Computed values

La4Pd3Rh [Cm] / LAK (remark: doubtful: it includes the strain energy of another functional's geometry) / formation energy: -0.8 eV/atom
CaScCuSe3 [P21/m] / r2SCAN+D3(BJ) / formation energy: -1.7 eV/atom
BeCu2Cl4 [I-42m] / r2SCAN / formation energy: -1.0 eV/atom
LaY5Sb6 [C2/m] / HSE06 (remark: doubtful: it includes the strain energy of another functional's geometry) / formation energy: -1.4 eV/atom
GeSSe [Pmm2] / rVV10 (remark: doubtful: it relaxed to a cell whose proportions differ from the given one's by over 8%) / formation energy: -0.3 eV/atom
Au6Ag2Zn3 [C2/m] / SG4 (remark: doubtful: it includes the strain energy of another functional's geometry) / formation energy: -0.1 eV/atom
CsPbAs [R3m] / r2SCAN / formation energy: -0.5 eV/atom
Ba4SrAu5 [P4/mmm] / HSE06 (remark: doubtful: it includes the strain energy of another functional's geometry) / formation energy: -0.7 eV/atom
Hf2Ni2Au [P4/mbm] / r2SCAN / formation energy: -0.6 eV/atom
MgCd2Hg2S5 [Imm2] / PBEsol / formation energy: -0.6 eV/atom
Cu2Fe2Co2Sn3Ge [Pmm2] / PET-OMat-S (machine-learned potential) / formation energy: 0.0 eV/atom
Pd3Sb2 [Ibam] / r2SCAN / formation energy: -0.4 eV/atom
V3B2 [P4/mbm] / LDA (remark: doubtful: it includes the strain energy of another functional's geometry) / formation energy: -0.8 eV/atom [experiment: formation enthalpy -303.76 kJ/mol (298 K)]
cubic Rb3Bi [Fm-3m] / PBEsol / formation energy: -0.3 eV/atom
ZrAuIn [P63mc] / r2SCAN / formation energy: -0.5 eV/atom
In2SnSiO6 [P31m] / BLYP / formation energy: -1.6 eV/atom
Sc4AsTe3 [I4/mmm] / r2SCAN / formation energy: -1.4 eV/atom
Zr2TiSe3Te3 [Cm] / r2SCAN+rVV10 / formation energy: -1.2 eV/atom
La8Al2Ge [C2/m] / r2SCAN / formation energy: -0.3 eV/atom
TaNb2Mo2W6 [Cm] / r2SCAN / formation energy: -0.1 eV/atom
BaSrSnS4 [P21/m] / MACE-MPA-0+D3(BJ) (machine-learned potential) / formation energy: -1.5 eV/atom
ZrVO4F [C2/m] / PBEsol / formation energy: -3.0 eV/atom
TaMo2S6 [Cm], sheet, 1-layer / vdW-DF3-opt2 (remark: doubtful: it includes the strain energy of another functional's geometry) / formation energy: -1.0 eV/atom
Ag2BiO3 [Pc] / HSE06 / formation energy: -0.5 eV/atom